Calculated properties

Calculations on the product complex of the gas-phase ligand exchange MoH2Cp2 + TiCl4 → MoHCp2Cl + TiHCl3 (singlet) with ωB97X-D3(BJ) yield a Mo-H distance (bond that the reaction breaks) of 3.15 Å, a Mo-H Mayer bond order (bond that the reaction breaks) of 0.00, a Ti-Cl distance (bond that the reaction breaks) of 2.46 Å, a Ti-Cl Mayer bond order (bond that the reaction breaks) of 0.53, a Mo-Cl distance (bond that the reaction forms) of 2.47 Å and a Mo-Cl Mayer bond order (bond that the reaction forms) of 0.67.